DFT results

otherwise bare Si(001)-(2×1) strained +1.5% in plane, reaction SiH3* → SiH2* + H* (decomposition of an adsorbed fragment; the group's H moves to a surface Si atom that is three or more bonds from its site, and its Si atom bonds to a surface Si atom that is two bonds from its site) at the two atoms of one dimer (Si-SiH3 and Si-H), 2.44 nm² surface cell; HSE06-D3(BJ)//r2SCAN+rVV10 (remark: r2SCAN+rVV10 missed its lab check on barriers; a bare dimer is flat rather than buckled in some state; a lower path may exist; a spin crossing wasn't calculated; on this stretched face a flat dimer may be lower); activation energy Ea 1.00 eV; Ea,rev 1.59 eV
beta-Si3N4 (P63/m), Ti on Si's site next to interstitial H, charge 0, Cs symmetry; PBEsol at r2SCAN's lattice; bond length r(H–N) in the defect centre 1.043 Å
gaseous Zn(NEtMe)⁻, singlet, anion of: (ethylmethylamido)zinc; ωB97X-D3(BJ); interatomic distance d(Zn-N) 2.054 Å
wurtzite GaN with Sc on 41.7% of the cation sites, (0001) film at -1% biaxial strain, one quasi-random Ga28Sc20N48 cell, single domain; r2SCAN (remark: not checked against measurements); second-order elastic constant C11 280 GPa; second-order elastic constant C12 144 GPa; second-order elastic constant C13 128 GPa; second-order elastic constant C33 231 GPa; second-order elastic constant C44 71 GPa
B + Na system (two neutral atoms in free space), state: lowest found, energy reference: free atoms; scalar-relativistic Hartree-Fock (remark: not checked against measurements); interaction potential at an internuclear distance of 0.25 Å 886.3 eV; interaction potential at an internuclear distance of 0.3 Å 629.2 eV; interaction potential at an internuclear distance of 0.35 Å 458.4 eV; interaction potential at an internuclear distance of 0.4 Å 334.3 eV; interaction potential at an internuclear distance of 0.45 Å 245.0 eV; interaction potential at an internuclear distance of 0.5 Å 181.2 eV
amorphous HfO₂ with 6.7 OH/nm², inhibitor layer of pyridine (bound by pyridine → pyridine*), lateral cell area 1.19 nm², 0.8 molecules per square nanometre; transition-state theory on HSE06-D3(BJ)//r2SCAN+rVV10 (remark: r2SCAN+rVV10 missed its lab check on layers' densities and losses; one patch of a glass that a learned potential made; this layer may not form); 150 °C rate constant for desorption as the intact molecule, as log10(k/s⁻¹) 0.9; 250 °C rate constant for desorption as the intact molecule, as log10(k/s⁻¹) 4.0; 350 °C rate constant for desorption as the intact molecule, as log10(k/s⁻¹) 6.1; 450 °C rate constant for desorption as the intact molecule, as log10(k/s⁻¹) 7.5
amorphous ternary oxide containing gallium and zinc in a mole ratio of 5 to 1, Zn atom (neighbours O at 1.88, 1.92, 1.97 and 2.00 Å; nearest metal Ga at 3.00 Å; 2.52 Å from the defect) at interstitial H (charge +1; as a hydroxyl; nearest metals Ga at 2.5 Å, Ga at 2.5 Å, Zn at 2.5 Å, Zn at 2.5 Å and Ga at 2.6 Å); HSE06 ΔSCF on r2SCAN geometries (remark: not checked against measurements; a learned potential made the glass; includes a lasting rearrangement of the glass; without the cell's charged background, about 0.2 eV higher per unit of positive charge); Zn 2p XPS binding energy shift vs. the mean over Zn atoms in the defect-free film -0.56 eV
a-InGaZnO₄ (cooling rate 270 K/ps), Ga atom (neighbours O at 1.86, 1.90 and 1.91 Å; H at 1.67 and 2.05 Å; nearest metal Zn at 3.17 Å; 1.67 Å from the defect) at an O vacancy holding two H (charge 0; as two H on metals; the missing O was bonded to 1 In, 1 Ga and 2 Zn; nearest metals Ga at 1.8 Å, Zn at 2.0 Å, In at 2.2 Å, Zn at 2.3 Å and In at 3.6 Å); r2SCAN (remark: such values missed their lab check; a learned potential made the glass); C_Q (e²qQ/h) of ⁷¹Ga 22.4 MHz; EFG tensor asymmetry 0.22
4H-SiC (P63mc), Nb on C's site, on the 2a site with 4 Si neighbours at a mean 1.89 Å, with the pure elements as reservoirs; rev-vdW-DF2 with HSE06 band edges (remark: not converged with the cell's size; not checked against measurements); formation energy with the Fermi level at midgap 7.97 eV; thermodynamically stable charge state at EF = E_VBM + Eg/2 1 e
otherwise H-covered GaN(0001), reaction CH3* + H* → CH4(g) (recombinative desorption) at two neighbouring top atoms (Al-CH3 and Ga-H), H on three top atoms in four, 1.05 nm² cell; r2SCAN+rVV10; QTAIM (Bader) charge of the reacting Ga atom at the transition state 0.87 e; QTAIM (Bader) charge of the reacting Al atom at the transition state 2.48 e; QTAIM (Bader) charge of the reacting H atom at the transition state 0.07 e; QTAIM (Bader) charge of the reacting C atom at the transition state -0.60 e
reaction SiHClI₂(g) + e⁻ → SiHI₂(g) + Cl⁻(g); PBE0-D3(BJ)//ωB97X-D3(BJ) (remark: not checked against measurements); thermodynamic threshold (T = 0 K) 0.84 eV
reactant complex of the gas-phase ligand exchange Pt(CH3)2(cod) + AlCl3 → Pt(CH3)(cod)Cl + Al(CH3)Cl2, singlet; cod: 1,5-cyclooctadiene; PW6B95-D3(BJ)//ωB97X-D3(BJ) (remark: not checked against measurements); ΔH_298 with respect to the isolated reactants -111.8 kJ mol⁻¹